DFT results

formula	symmetry	case	theory	remark	result
Nb5B6	Cmmm, orthorhombic	axes a < c < b	r²SCAN	-	lattice constant a 3.154 Å; lattice constant b 22.802 Å; lattice constant c 3.305 Å
H_i near the a-HfO2/a-InGaZnO4 interface	-	5.4 Å into the amorphous InGaZnO4 from interface 2, bonded to 1 O at charge +1, bonded to 1 O at charge -1	HSE	one site in one model; its depth differs with its charge	net spin moment (charge state +1) 0.00 μB; length of the H atom's shortest bond, to O (charge state +1) 1.002 Å; intrinsic atomic orbital (IAO) charge of the H atom (charge state +1) 0.37 e
W(110) (clean surface)	-	dicarbonyl(methylcyclopentadienyl)(nitrosyl)molybdenum adsorbed on a full inhibitor layer of acetic acid (bound by AcOH → C2H3O2* + ½ H2; 7.4 per nm²), 1.48 nm² cell	r2SCAN+rVV10	-	shortest distance from the molecule's H to an inhibitor's H 2.23 Å; height of the precursor's Mo above the undisturbed layer's top heavy atom 3.8 Å; net Bader charge of the adsorbed molecule -0.05 e
Al,Y-codoped polar orthorhombic (Pca2_1) ZrO2 with Al on 6.25% and Y on 6.25% of the cation sites and compensating vacancies on 3.12% of the O sites	-	stress-free, one quasi-random Zr28Al2Y2O62 cell, single domain, axis 1 the long one and 3 along the polarization as counted from fluorite	DFT-LDA	not checked against measurements; a more distorted form of the stress-free polar phase is lower	piezoelectric constant e33 -2.19 C/m²; piezoelectric constant e31 -1.17 C/m²; piezoelectric constant e32 -1.56 C/m²; piezoelectric constant e15 -0.12 C/m²; piezoelectric constant e24 0.85 C/m²
gaseous NbH5	-	-	PBE0-D3(BJ)	-	shortest Nb-H distance (centre to ligand) 1.712 Å; longest Nb-H distance (centre to ligand) 1.774 Å; intrinsic atomic orbital charge on the central Nb 0.98 e; Bader charge on the central Nb 1.91 e
bare TiN(100) surface	-	thiophene adsorbed, 1.16 nm² cell	r2SCAN+rVV10	not checked against measurements	molecular adsorption energy (negative if bound) -1.30 eV
few-layer MoS2 (4 layers) with AbA CaC AcA CaC stacking order	-	sites lettered from the bottom, anions in capitals	DFT-LDA	not checked against measurements	lattice constant (fixed at the lone layer's) 3.120 Å; electrostatic potential step (vacuum above minus below) 83.5 mV; out-of-plane 2D polarization (positive upward) 0.739 pC/m
hydrogenated amorphous silicon carbonitride (SiCN:H) with 39% H (modelled as Si36N22C28H54)	-	reaction Si-N + HCl → Si-Cl + H-N of one molecule with one Si-N bond, at one 1.79 Å bond picked for a low product and as typical, with the attacked Si bonded to 4 N, and the leaving N to 3 Si at angles of 112° and 127° to the bond, with the molecule beside it, before it reacts	r2SCAN+rVV10	the glass is a bond-switching model	distance from the attacked Si to the leaving N 1.79 Å; distance from the attacked Si to the molecule's Cl 3.96 Å; distance from the molecule's Cl to the transferred H 1.29 Å; distance from the leaving N to the transferred H 5.08 Å
amorphous InGaZnO4 of low density (4.75 g/cm³)	-	H atom (neighbours Zn at 1.65 Å (which has 3 O), Zn at 1.68 Å (4 O); nearest O at 2.56 and 2.68 Å) at an O vacancy holding one H (charge +1; as H on metal; the missing O was bonded to 1 In, 1 Ga and 2 Zn; nearest metals Zn at 1.7 Å, Zn at 1.9 Å, Ga at 2.2 Å, In at 2.5 Å and Zn at 3.1 Å)	r²SCAN	such values missed their lab check, which had only other elements; a learned potential made the glass	quadrupole coupling C_Q of ²H 0.074 MHz; field-gradient asymmetry η 0.30
loss of PH3 from AlH(PH3) to give AlH in the gas phase	-	-	ωB97M-V//ωB97X-D3(BJ)	not checked against measurements	bond dissociation energy at 0 K 0.19 eV
W(O)H2⁻ + O dissociation channel of electron attachment to an isolated WO2H2 molecule	-	-	r2SCAN-D4//ωB97X-D3(BJ)	not checked against measurements; a ground state's spin is unsure	thermochemical threshold energy at 0 K 6.42 eV
amorphous SiO2 with 4.1 OH per nm²	-	band of the O-H stretch of hydrogen-bonded OH bonded to Si (the lower in wavenumber of 2 such; one mode per cell) at the reacting site before the step O-H* + SiH3(NiPr2) → O-SiH3* + HNiPr2, 1.5 nm² cell	rev-vdW-DF2	such values missed their lab check in r2SCAN+rVV10; one small patch, and a learned potential made the glass	harmonic wavenumber 3373 cm-1
Si-I	-	iridium substitutional, charge 0, spin 1/2, about C3v symmetry, nucleus: Si with 4 Si at 2.35 to 2.36 Å, 7.62 Å from the atom with the most spin, mean of 3 alike	DD-PBE0 on HSE06 geometries	-	net spin on the atom (in its Voronoi cell) 0.009 electrons
the aqueous cleavage of the Ge-H bond of Ge(SiH3)F2-H (a cluster model of SiGe) by HF2⁻	-	3 further explicit waters, etchant at 1 mol/L, associative path	ωB97M-V/C-PCM//B3LYP-D4	this method missed its lab check; ωB97M-V's barriers for Ge and SiGe are far above those from measured etch rates	Gibbs energy barrier at 25 °C (largest rise from the reactants or any minimum reached first) 102.5 kJ/mol; log10 of the Eyring rate per bond in s⁻¹ (25 °C, 1 mol/L of etchant) -5.2
gas-phase dissociation NMe2Pr → nPr + NMe2	-	parent molecule: N,N-dimethylpropylamine	ωB97M-V//ωB97X-D3(BJ)	not checked against measurements	bond dissociation energy at 0 K 3.27 eV
gaseous Ti(NMe2)3(OEt)	-	-	PBE0-D3(BJ)	-	dipole moment 0.49 D; HOMO energy -5.88 eV; calculated HOMO-LUMO gap 5.50 eV; zero-point energy 826.3 kJ/mol; standard entropy at 298 K 615 J/(mol K); harmonic wavenumber of the strongest infrared band 2968 cm-1
Ru(0001) (clean surface)	-	reaction phenol → C6H5O* + H* (by C-H scission), 1.01 nm² cell	RPBE//r2SCAN+rVV10	not checked against measurements	reaction energy (from the separated reactants to the adsorbed products) -0.15 eV
cubic rocksalt (B1) ZnO with lithium and indium substituting 4.17% and 4.17% of the cations, respectively	-	stress-free, one quasi-random Zn44Li2In2O48 cell	r²SCAN	the same calculation in r2SCAN+rVV10 missed its lab check	energy relative to the wurtzite phase 169.1 meV per formula unit
gas-phase reaction ZnCl(NMe2) → ZnHCl + MeN=CH2	-	-	PBE0-D3(BJ)	not checked against measurements	activation enthalpy at 298 K (one step) 178.4 kJ/mol; activation entropy at 298 K and 1 bar (one step) 0 J/(mol K)
LiF(100)	-	reaction LiH* → Li vacancy + LiH(g) at a top Li atom (originally bonded to 5 F), 1.18 nm² cell	HSE06-D3(BJ)//r2SCAN+rVV10	not checked against measurements	desorption energy of the etch product 3.80 eV
additional F atom in a-Mo2C	-	mean over cells, at the highest saddle of the easiest endless path	r²SCAN	a learned potential made the glass	distance from F to the nearest host atom 2.06 Å; coordination number of F 5.3
β-Si3N4(0001) with mixed NH2 (6.0 per nm²) and NH (6.0 per nm²) termination	-	reaction N-MoCl4* + NH3 + NH3 → N-MoCl3(NH2)* + NH3·HCl (co-reactant's ligand exchange; following N-H* + MoCl5 → N-MoCl4* + HCl; the grafted Mo is bonded to one N of the surface; one surface proton has also moved), 1.50 nm² cell	r2SCAN+rVV10	this method missed its lab check on barriers; the saddle may be that of another motion	activation barrier (from the adsorbed state) 0.97 eV; transition-state energy (relative to the separated reactants) -0.38 eV; reverse barrier (from an intermediate) 0.48 eV
amorphous In-Ga-Zn oxide (In:Ga:Zn = 1:2:1)	-	18 In atoms, defect-free, quenched sample 4	r²SCAN	not checked against measurements; a learned potential made the glass	mean initial-state In 1s binding-energy shift (of the 7 bonded to 5 O, relative to the mean of all) 0.09 eV; mean initial-state In 1s binding-energy shift (of the 11 bonded to 6 O, relative to the mean of all) -0.05 eV
gaseous SiMe(OSiH3)	-	name: methyl(siloxo)silicon	ωB97M-V//ωB97X-D3(BJ)	-	Si 3p share of the orbital emptied by vertical ionization 38 %; Si 3s share of the orbital emptied by vertical ionization 26 %; C 2p share of the orbital emptied by vertical ionization 15 %; O 2p share of the orbital emptied by vertical ionization 10 %; root-mean-square radius of the orbital emptied by vertical ionization 1.7 Å
the aqueous cleavage of the In-O bond of In(OH)F(H2O)-OIn(OH)2(H2O) (a cluster model of In2O3) by HF2⁻	-	3 further explicit waters, etchant at 1 mol/L, a path on which the metal first binds the new group	ωB97M-V/C-PCM//B3LYP-D4	this method missed its lab check; rough, as its top isn't a saddle; the metal has fewer neighbors than in many solids, so may react far more easily than its film; the metal may hold too few waters; ωB97M-V's barriers on metals are below measured ones; forms with a further bridge, which can be much lower, were left out	Gibbs energy barrier at 25 °C (largest rise from the reactants or any minimum reached first) 61.6 kJ/mol; log10 of the Eyring rate per bond in s⁻¹ (25 °C, 1 mol/L of etchant) 2.0
gas-phase dissociative ionization e⁻ + Al(iBu)Cl2 → AlCl2⁺ + iBu + 2 e⁻	-	-	ωB97M-V//ωB97X-D3(BJ)	not checked against measurements	thermochemical threshold energy at 0 K 11.25 eV
gas-phase abstraction Ir(acac)(CO)2 + NH2 → Ir(CH3C(O)CHC(CH2)O)(CO)2 + NH3	-	acac: acetylacetonate	transition-state theory with Eckart tunneling on ωB97M-V//ωB97X-D3(BJ)	not checked against measurements	log10 of the rate constant in cm³ molecule⁻¹ s⁻¹ (100 °C, high-pressure limit) -16.5; log10 of the rate constant in cm³ molecule⁻¹ s⁻¹ (200 °C, high-pressure limit) -15.9; log10 of the rate constant in cm³ molecule⁻¹ s⁻¹ (300 °C, high-pressure limit) -15.4; log10 of the rate constant in cm³ molecule⁻¹ s⁻¹ (400 °C, high-pressure limit) -15.0
AlHI2/Al3Ti(110) (Al-terminated)	-	-	rev-vdW-DF2	-	shortest bond from adsorbate Al to surface Al 2.64 Å; shortest bond from adsorbate Al to surface Ti 2.67 Å; shortest bond from adsorbate H to surface Al 1.75 Å; shortest bond from adsorbate I to surface Al 2.90 Å; Al-H bond length within the adsorbate 1.79 Å; Al-I bond length within the adsorbate 2.69 Å
ScAl3	Pm-3m, cubic	freestanding 0.71 nm (111) film, 3 atomic layers, with 3.5 O atoms/nm² adsorbed in an ordered layer on the top face	r²SCAN	-	height of O above the film's highest atom 0.81 Å; shortest distance from adsorbed O to Al 1.83 Å; shortest distance from adsorbed O to Sc 2.04 Å
a-InGaZnO (In:Ga:Zn = 2:1:1)	-	O atom (bonded to 2 In, 1 Ga and 1 Zn; 2.51 Å from the defect) at an O vacancy (charge 0; the missing O was bonded to 2 Ga and 1 Zn; nearest metals Ga at 1.4 Å, Ga at 1.5 Å, Zn at 2.1 Å, Ga at 2.8 Å and Ga at 3.7 Å)	r²SCAN	such values missed their lab check; a learned potential made the glass	quadrupole coupling C_Q of ¹⁷O 4.08 MHz; field-gradient asymmetry η 0.72
zb-GaN:Ge with Ge on 18.8% of cation sites and compensating cation vacancies on 6.25%	-	stress-free, one quasi-random Ga36Ge9N48 cell	DFT-LDA	not checked against measurements	lattice constant a 4.445 Å
amorphous In-Ga-Zn oxide (In:Ga:Zn = 2:1:2)	-	O atom (neighbours Zn at 1.93 Å (which has 4 O), Zn at 1.98 Å (4 O), Zn at 2.00 Å (4 O), In at 2.11 Å (5 O); 2.29 Å from the defect) at an O vacancy (charge +2; the missing O was bonded to 1 Ga and 3 Zn; nearest metals Ga at 1.8 Å, Zn at 2.0 Å, Zn at 2.2 Å, Zn at 2.7 Å and In at 3.6 Å)	HSE06 ΔSCF on r2SCAN geometries	not checked against measurements; a learned potential made the glass; without the cell's charged background, about 0.2 eV higher per unit of positive charge	core-level O 1s binding-energy shift (relative to its element's mean in the defect-free film) 0.36 eV